{"compound": "an O vacancy with added N near the interface of amorphous HfO2 on amorphous SiO2", "system": "2.7 Å into the amorphous HfO2 from interface 1", "method": "HSE06", "remark": "one site in one model; includes a wider rearrangement of the stack; a lower structure may be missing; the passivant doesn't stay bonded at the defect; not checked against measurements", "nitrogen binding energy (positive when bound, relative to the free atom) for EF at the top of the valence band of amorphous HfO2 [eV]": 5.54}
{"compound": "cation–anion codoped Pca2₁ ZrO2 (V on 3.12% of cation sites, N on 1.56% of anion sites)", "system": "stress-free, one quasi-random Zr31VO63N cell, single domain, axis 1 the long one and 3 along the polarization as counted from fluorite", "method": "LDA", "remark": "not checked against measurements", "e31 [C m⁻²]": -2.46, "e32 [C m⁻²]": -2.56, "e15 [C m⁻²]": -0.52, "e24 [C m⁻²]": 0.60}
{"compound": "clean Co(0001) surface", "system": "C atom (bonded to H and 2 C, and to 3 Co of the surface; one of 2 alike) of intact adsorbed Mo(C6H6)2, coverage 1.19 per nm²", "method": "PBEsol ΔSCF on r²SCAN+rVV10 geometries", "remark": "not checked against measurements; partly dissociated, with a bond stretched by over 18%", "core-level C 1s binding-energy shift (relative to C bonded to H, 2 C and Mo in gaseous Mo(C6H6)2, after adding the adsorbate-free surface's work function) [eV]": -0.22}
{"compound": "hydroxylated rutile SnO2(110) with 4.7 terminal OH and 4.7 μ-OH per nm²", "system": "reaction O-In(NMe2)2* + H2O → O-In(NMe2)(OH)* + HNMe2 (co-reactant's ligand exchange; following O-H* + In(NMe2)3 → O-In(NMe2)2* + HNMe2; the grafted In is bonded to one O and one OH of the surface), 1.29 nm² cell", "method": "r²SCAN+rVV10", "remark": "sensitive to the slab's thickness; the starting fragment isn't quite the equation's", "R(H-N) in the transition-state geometry, new bond [Å]": 1.34, "R(In-O) in the transition-state geometry, new bond [Å]": 2.25, "TS bond length of the O–H bond that is cleaved [Å]": 1.19, "TS bond length of the In–N bond that is cleaved [Å]": 2.18, "minimum possible magnitude of the imaginary frequency at the saddle point [cm⁻¹]": 942}
{"compound": "SiH3CH3 adsorbed on silicon-terminated IrSi(011) (lattice axes b < a < c) with a precoverage of 8.9 Cl per nm²", "system": "1.57 nm² cell", "method": "rev-vdW-DF2", "remark": "this method missed its lab check on clean surfaces; it may split as it lands", "ΔΔE_ads vs. clean surface (positive = weaker binding) [eV]": 0.12}
{"compound": "a single Pd adatom at a close-packed step of Pd(100)", "method": "transition-state theory on r²SCAN+rVV10 with PBEsol's prefactor", "remark": "this method missed its lab check on barriers; the slab's magnetism may be an artefact", "on-terrace surface-diffusion hopping rate per path at 25 °C [s⁻¹]": 0.068, "on-terrace surface-diffusion hopping rate per path at 100 °C [s⁻¹]": 37, "on-terrace surface-diffusion hopping rate per path at 250 °C [s⁻¹]": 49000, "on-terrace surface-diffusion hopping rate per path at 400 °C [s⁻¹]": 2.6e+06}
{"compound": "dissociation step *Ti(C6H6)2(NH3) → *Ti(C6H6)2 + *NH3 on the (100) facet of TiN terminated by both N and Ti", "method": "rev-vdW-DF2", "titanium-nitrogen distance in the activated complex (bond being broken) [Å]": 3.00, "transition-state imaginary-mode wavenumber with immobile slab atoms, sign dropped [cm⁻¹]": 129, "net Bader charge of the adsorbate at the transition state [e]": -0.02, "zero-point vibrational energy correction to the forward reaction barrier [eV]": -0.05}
{"compound": "indium gallium oxide (amorphous, 1 In per 5 Ga)", "system": "Ga atom (bonded to 4 O; 2.97 Å from the defect) at an O vacancy holding one H (charge +1; as H on metal; the missing O was bonded to 4 Ga; nearest metals Ga at 1.9 Å, Ga at 2.2 Å, Ga at 2.3 Å, Ga at 2.5 Å and Ga at 3.3 Å)", "method": "LAK on r²SCAN geometries", "remark": "such values missed their lab check; a learned potential made the glass", "⁷¹Ga quadrupolar coupling constant C_Q [MHz]": 28.2}
{"compound": "amorphous 1:4:1 indium-gallium-zinc oxide", "system": "Ga atom (bonded to 4 O; 3.62 Å from the defect) at an O vacancy (charge +2; the missing O was bonded to 2 Ga and 1 Zn; nearest metals Ga at 2.3 Å, Zn at 2.4 Å, Ga at 2.6 Å, Ga at 3.5 Å and Ga at 3.6 Å)", "method": "HSE06 on r²SCAN geometries", "remark": "such values missed their lab check; a learned potential made the glass", "⁷¹Ga quadrupolar coupling constant C_Q [MHz]": 7.4}
{"compound": "ordered Ga0.25Al0.75P", "space_group": "P-43m", "system": "C interstitial, an ordered alloy", "method": "DD-RSH-CAM", "shortest C–P bond length, q = +2 [Å]": 1.62, "shortest C–P bond length, q = +1 [Å]": 1.65, "shortest C–P bond length, q = 0 [Å]": 1.70, "shortest C–P bond length, q = -1 [Å]": 1.76, "shortest C–P bond length, q = -2 [Å]": 1.84}
{"compound": "α-cristobalite SiO2(101) at a surface fluorine density of 4.9 nm⁻²", "system": "ligand transfer F* + B(OCH3)3 → OCH3* + BF(OCH3)2, which hands OCH3 to a top Si atom (originally bonded to 3 O and 1 F), 1.63 nm² cell", "method": "rev-vdW-DF2//r²SCAN+rVV10", "remark": "r2SCAN+rVV10 missed its lab check on barriers", "activation energy from the adsorbed state [eV]": 0.83, "ETS − E_separated reactants [eV]": 0.52, "reverse barrier from the adsorbed products [eV]": 0.75, "effective barrier including desorption, defined as the largest rise from any state to a later state [eV]": 0.83}
{"compound": "subsurface interstitial O under the Cu(100) surface", "system": "the most weakly bound atom of an adsorbed layer of 5.1 O atoms/nm² (3 per cell), with the others left on the surface, most stable site 2.15 to 4.3 Å deep", "method": "rev-vdW-DF2", "remark": "this method missed its lab check on pure metals", "relative energy vs. surface O [eV]": 1.76}
{"compound": "monoclinic Ga2O3", "system": "defect pair of an In-for-Ga substitution and an O interstitial, charge -1, spin 1/2, on the Ga site with 6 O at a mean 2.00 Å, about C1 symmetry, nucleus: Ga with 6 O at 1.85 to 2.10 Å, 3.36 Å from the atom with the most spin", "method": "PBEsol on HSE06 geometries", "remark": "this charge is never the stable one; the isotropic part lacks core polarization", "isotropic hf interaction constant a of ⁶⁹Ga [MHz]": -29.4, "Ga-69 dipolar hyperfine constant A_dip (A∥ = A_iso + 2A_dip) [MHz]": 0.72}
{"compound": "C", "space_group": "Fd-3m", "system": "vacancy of C next to interstitial H, charge -3, atom: C with 1 H at 1.11 Å and 3 C at 1.51 Å, 1.1 Å from the defect", "method": "r²SCAN ΔSCF", "remark": "such values missed their lab check; one k-point can split like atoms by about 0.3 eV; it made C-H's shift too negative", "EB(C 1s) − EB(C 1s, perfect crystal) [eV]": -4.11}
{"compound": "wurtzite GaN", "space_group": "P63mc", "system": "Hg on Ga's site, charge 0, spin 1/2, about Cs symmetry, nucleus: Ga with 4 N at 1.92 to 1.95 Å, 4.79 Å from the atom with the most spin, mean of 2 alike", "method": "r²SCAN on HSE06 geometries", "remark": "the isotropic part lacks core polarization; in a test radical the isotropic part was over 25% off the all-electron value", "isotropic hf interaction constant a of ⁶⁹Ga [MHz]": -12.3, "Ga-69 dipolar hyperfine constant A_dip (A∥ = A_iso + 2A_dip) [MHz]": 0.80}
{"compound": "CSi", "space_group": "F-43m", "system": "N substituting for Si at the Si core of a 90° Shockley partial, Burgers vector 1/6⟨112⟩, line along ⟨110⟩, glide plane (111), core structure: glide set, with the double-period reconstruction, one defect per 12.3 Å of line", "method": "r²SCAN", "remark": "this method missed its lab check in Si; the core shifts or is rebuilt, so it depends on the defects' spacing", "binding energy to the dislocation (positive = attractive) at a Fermi level 0.52 eV above the VBM [eV]": 2.94, "binding energy to the dislocation (positive = attractive) at a Fermi level 1.72 eV above the VBM [eV]": 3.55}
{"compound": "surface step Ru(CH3CH(CH2)CH3)F4* → Ru(CH3C(CH2)CH3)F4* + H* on the Al/Ru-terminated RuAl(110) slab", "method": "harmonic transition-state theory on rev-vdW-DF2", "remark": "this method missed its lab check on barriers", "log10(kf/s⁻¹) at 200 °C": 5.9, "log10(kf/s⁻¹) at 300 °C": 7.1, "log10(kf/s⁻¹) at 400 °C": 7.9, "log10 kb (s⁻¹ per site, unit coverages) at 300 °C": 1.6}
{"compound": "RhCl2(a) → RhCl(a) + Cl(a) on the Rh(100) facet", "method": "harmonic transition-state theory on optB88-vdW//rev-vdW-DF2", "remark": "the same calculation in rev-vdW-DF2 missed its lab check on barriers", "log10(kf/s⁻¹) at 200 °C": 11.0, "log10(kf/s⁻¹) at 300 °C": 11.4, "log10(kf/s⁻¹) at 400 °C": 11.6, "log10 kb (s⁻¹ per site, unit coverages) at 300 °C": 9.1}
{"compound": "AbA BcB-stacked Janus bilayer WSSe (Se-W-S/S-W-Se)", "system": "at -4% biaxial strain, sites lettered from the bottom, anions in capitals", "method": "r²SCAN+rVV10", "remark": "not checked against measurements", "VBM at Γ relative to the vacuum level above [eV]": -5.074, "layer 1 character of the valence-band maximum (bottom layer = 1) [%]": 48, "layer 2 character of the valence-band maximum (bottom layer = 1) [%]": 52, "EC − E_vac,top at 0.53 of the Γ→K path [eV]": -3.550, "CBM weight on layer 1 from the bottom [%]": 58, "CBM weight on layer 2 from the bottom [%]": 42}
{"compound": "[Hf(C2H4NO2)2(OH)3]⁻(aq)", "system": "pentagonal bipyramidal, singlet, ligand bound by 2 amine N and 2 carboxyl O; ligand, in any protonation state: glycinate", "method": "ωB97M-V/SMD//B3LYP-D4 with no outer waters", "WBI_min(Hf–O_carboxyl)": 0.40, "maximum bond order (Wiberg) between Hf and a coordinated carboxyl O": 0.43, "lowest Hf–N(amino) Wiberg bond order": 0.33, "maximal Wiberg bond index from Hf to a ligand amine N atom": 0.34, "Wiberg bond order of the Hf–hydroxide bond": 0.73}
{"compound": "MoP", "space_group": "P-6m2", "system": "interstitial B diffusion", "method": "r²SCAN", "remark": "not checked against measurements", "classical energy barrier to three-dimensional migration (no ZPE) [eV]": 1.62, "migration energy for three-dimensional diffusion including zero-point energy [eV]": 1.64}
{"compound": "bare rutile TiO2(110)", "system": "ordered monolayer of the phosphonic acid C6H6F9O3P (R-PO(OH)2 → RPO3H* + H*, R = 1H,1H,2H,2H-perfluorohexyl, H* on a surface anion), 2.09 molecules per nm², 2 per cell", "method": "optB88-vdW on rev-vdW-DF2 geometries", "remark": "this kind of calculation missed its lab check; sensitive to the slab's thickness; such changes were mostly too negative", "coating-induced vacuum level shift without band bending [eV]": 0.01}
{"compound": "gaseous Al(O)Me", "system": "name: methyloxoaluminium", "method": "binary-encounter-Bethe (BEB) theory on G0W0 levels//ωB97X-D3(BJ)", "remark": "not checked against measurements", "σ_ion (total, electron impact, 70 eV) [Å²]": 8.32, "σ_ion (total, electron impact, 100 eV) [Å²]": 8.05, "σ_ion (total, electron impact, 200 eV) [Å²]": 6.35, "σ_ion (total, electron impact, 500 eV) [Å²]": 3.71, "σ_ion (total, electron impact, 1000 eV) [Å²]": 2.24}
{"compound": "N vacancy with extra Cl near the Si3N4/SiO2 interface", "system": "1.1 Å into the amorphous SiO2 from interface 1", "method": "r²SCAN", "remark": "one site in one model; shallow levels aren't counted", "equilibrium charge state at EF = EC in a-Si3N4 [e]": 0.00}